First-principles data

Pm-3m BaSnO3(100) on P42/nmc ZrO2(001) by r2SCAN+rVV10 -> W$_{sep}$ 1.47 J/m², minimum atom–atom distance between film and substrate 1.98 angstrom, potential step due to the interface dipole -0.93 eV
Al(111) deposited on ZrSi(210) by r2SCAN+rVV10 -> W$_{sep}$ 2.32 J/m², work of adhesion W$_{ad}$ (at most 2γ_metal) 2.06 J/m², contact angle 0 degrees, vertical distance across the interface 2.02 angstrom
antifluorite Ir$_2$P(111)/B2 YAg(111) by r2SCAN+rVV10 -> W$_{sep}$ 3.23 J/m², minimum atom–atom distance between film and substrate 2.62 angstrom, ΔΦ (Ir$_2$P relative to YAg) 2.35 eV
Fm-3m Pd(111) on I-42d AgInSe2(101) by r2SCAN+rVV10 (remark: this method failed a lab check: work of separation) -> W$_{sep}$ 1.96 J/m²
rhombohedral GeSb$_2$Te$_4$(0001)/zircon-type CaCrO$_4$(100) by r2SCAN+rVV10 -> W$_{sep}$ 0.31 J/m², minimum atom–atom distance between film and substrate 3.07 angstrom, potential step due to the interface dipole -0.67 eV
fluorite ThO$_2$(111)/rhombohedral Al$_4$C$_3$(0001) by r2SCAN+rVV10 -> W$_{sep}$ 0.66 J/m², minimum atom–atom distance between film and substrate 1.93 angstrom, potential step due to the interface dipole -0.46 eV
α-Ga(001)/cubic K$_2$PdCl$_6$(111) by r2SCAN+rVV10 (remark: this method failed a lab check: work of separation) -> W$_{sep}$ 0.82 J/m²
La(111) deposited on KBr(001) by r2SCAN+rVV10 (remark: this method failed a lab check: a work of adhesion's change between two substrates) -> W$_{sep}$ 0.40 J/m², work of adhesion W$_{ad}$ (at most 2γ_metal) 0.40 J/m², contact angle 122 degrees
rutile RuO$_2$(100)/α-CdP$_2$(100) by r2SCAN+rVV10 (remark: this method failed a lab check: work of separation) -> W$_{sep}$ 1.04 J/m²
P6322 BaAl2O4(0001) on R-3m Sb2Te3(0001) by r2SCAN+rVV10 -> W$_{sep}$ 0.43 J/m², minimum atom–atom distance between film and substrate 2.93 angstrom, potential step due to the interface dipole 0.29 eV
tetragonal Nb$_3$Si(100)/orthorhombic AlGaN$_2$(100) [wurtzite (11-20)] by r2SCAN+rVV10 (remark: this method failed a lab check: work of separation) -> W$_{sep}$ 3.10 J/m²
tetragonal MoSi$_2$(001)/orthorhombic Ag$_3$AsS$_4$(010) by r2SCAN+rVV10 (remark: this method failed a lab check: work of separation) -> W$_{sep}$ 1.42 J/m²